DFT results

A (0 1 0) slab of monoclinic Ag2CaBa2S4 (space group C2/m) (6.1 Å thick) was studied in vdW-DF-C09, where its electron affinity equals 2.85 eV.

Within r²SCAN, the (010) surface of CuGeNO (space group Pmc21) (20.2 Å film) is found to have an electron affinity of 4.71 eV.